First-principles data

low-density amorphous structure of InGaZnO$_4$ at 5.53 grams per cubic centimetre, O atom (bonded to 1 In and 2 Ga at 1.84 to 2.50 Å), melt-quench model no. 6, without defects
functional: LAK on r2SCAN geometries
remark: such values missed their lab check; a learned potential made the glass; the sign means little, as η is near 1
¹⁷O C_Q: -4.61 MHz